gaseous PH2(hmds) (name: (bis(trimethylsilyl)amino)phosphine) was studied in ωB97M-V//ωB97X-D3(BJ) (remark: not checked against measurements), where its IP_vert equals 8.80 eV and its IE_ad equals 7.55 eV.

Within r²SCAN-D4//ωB97X-D3(BJ), gaseous NiH(iPr-amd) (name: (N,N'-diisopropylacetamidinato)hydridonickel) (remark: not checked against measurements) is found to have an IP_vert of 7.35 eV, an E(neutral) − E(anion) with both at the neutral equilibrium geometry of 0.80 eV, an electron affinity (adiabatic) of 0.97 eV and a vertical detachment energy of the anion of 1.26 eV.

gaseous CoFCl(tmeda) (name: chlorofluoro(tetramethylethylenediamine)cobalt) was studied in PBE0-D3(BJ)//ωB97X-D3(BJ) (remark: not checked against measurements), where its IP_vert equals 7.67 eV, its IE_ad equals 7.37 eV, its electron affinity (adiabatic, anion in loosely held pieces) equals 0.24 eV and its negative-ion vertical detachment energy (ion made up of loosely held fragments) equals 2.44 eV.

gaseous VCl3(NEt2) (name: trichloro(diethylamido)vanadium) was studied in ωB97M-V//ωB97X-D3(BJ) (remark: not checked against measurements; spin-contaminated), where its IP_vert equals 8.66 eV and its vertical detachment energy of the anion equals 3.46 eV.